[HSE06] tetragonal Sr2Ca2Sb2S [No. 139], applied [001]–[110] shear of +6.75%: calculated Eg (direct) = 1.701 eV, direction-averaged hole mass mh (harmonic mean) = 0.335 m0, E_strained − E_unstrained = 9.229 meV per atom, shear component of the stress tensor = 1.326 GPa